DFT results

| Compound | Space group | Case | Theory | Remark | Result |
|---|---|---|---|---|---|
| Hg2S3Zn | C2 | substitutional Cu impurity at the Hg site (Cu_Hg), site fraction 1/8 | AM05 | - | cell spin magnetic moment 0.928 μ_B; maximum spin magnetic moment on a single atom 0.271 μ_B |
| Au5Cr3 | Cmmm | - | r2SCAN+rVV10 | not the ground state | mean density of states in a window of roughly ±0.4 eV centred on EF 0.579 states/eV per atom; spin polarisation near the Fermi level 44.74 %; maximum spin magnetic moment on a single atom 3.966 μ_B |
| gallium tantalate | C2/m | - | r²SCAN | - | cell volume per atom 12.6 Å^3/atom |
| As3CsZn4 | P4/mmm | - | GGA-PBEsol | - | mean density of states in a window of roughly ±0.4 eV centred on EF 0.082 states/eV per atom |
| CN2Zr6 | P-31m | (10-10) surface plane, slab thickness = 19.6 Å | r2SCAN+SOC | - | calculated E_gap 0.00 eV |
| HgLaPd | P31m | substitutional Zn impurity at the Pd site (Zn_Pd) (next to 6 Hg and 3 La), site fraction 1/9 | r²SCAN | - | substitution energy E_sub 0.74 eV |
| Hf2PdCu | P4/mmm | (110) surface, 4.6 Å film | PET-MAD-S 1.6 (machine-learned potential) | - | γ_surf 1.73 J/m² |
| PdTa2Te6 | C2/m | neutral Te vacancy (V_Te) (site 1 of 3), calculated in a cell of 27 atoms | r2SCAN+SOC | - | mean density of states in a window of roughly ±0.4 eV centred on EF 0.382 states/eV per atom |
| CePdSb | P63/mmc | (11-20) surface plane, slab thickness = 9.1 Å | r²SCAN | - | net spin moment 0.33 μ_B/atom |
| AsPtY | P63/mmc | - | MGGAC | - | mean density of states in a window of roughly ±0.4 eV centred on EF 0.257 states/eV per atom |
| Pb2FeTaO6 | I4/m | (100) surface, 8.4 Å film | GGA-PBEsol | not the ground state | γ_surf 0.98 J/m² |
| Zr5S2 | C2/c | - | BEEF-vdW | doubtful: it includes the strain energy of another functional's geometry | ΔHf -0.90 eV/atom |